crystal & symmetry & functional & result \\
\hline
Mg4TiZn5 & P4/mmm, No. 123 & r²SCAN & unscreened Drude plasma frequency ħω_p 5.54 eV; minimum unscreened plasma energy over polarizations 4.94 eV; first (lowest) plasmon energy 12.82 eV; negative of the ratio of the real to the imaginary part of the permittivity at 633 nm 0.52; solar energy absorption of an opaque layer 24 %; luminous transmittance of a 10 nm thick film 14 % \\
Sc2VC2 & C2/c & r²SCAN & stiffness matrix element C46 11.1 GPa \\
Ca2Pd3Zn & R-3m, No. 166 & r²SCAN & ħω_p 4.44 eV; rms band velocity at the Fermi level 6.92 ×10⁵ m/s; bulk resistivity × electron mean free path 18.4 ×10⁻¹⁶ Ω m²; minimum plasma frequency 3.99 eV; ωp,max 5.23 eV; electrical resistivity times electron mean free path (ρ·λ) for transport along the best axis 14.6 ×10⁻¹⁶ Ω m² \\
AuGeTe4 & C2/m, No. 12 & r2SCAN+rVV10 & mean net atomic charge of Au from Bader analysis -0.28 e; mean net atomic charge of Ge from Bader analysis 0.34 e; mean net atomic charge of Te from Bader analysis -0.01 e \\